{"formula": "Mg2NO6H3", "sg": "P21", "xc": "the Bethe-Salpeter equation (on r²SCAN's bands)", "Eb^BSE (lowest singlet exciton) [eV]": 4.210, "splitting between the lowest singlet and the lowest bright exciton [meV]": 2720, "energy spacing from the lowest singlet exciton (S1) to the first nondark one [meV]": 2720, "ΔEST [meV]": 462.2}
{"formula": "AlNaKRbH2F4", "sg": "P42/mmc", "xc": "the Bethe-Salpeter equation (on r²SCAN's bands)", "Eb^BSE (lowest singlet exciton) [eV]": 1.472, "splitting between the lowest singlet and the lowest bright exciton [meV]": 0.000, "energy spacing from the lowest singlet exciton (S1) to the first nondark one [meV]": 0.000, "total oscillator strength of the first bright excitonic transition [per nm³]": 5.24, "lowest bright exciton oscillator strength for optimally polarised light [per nm³]": 15.7, "ΔEST [meV]": 929.8}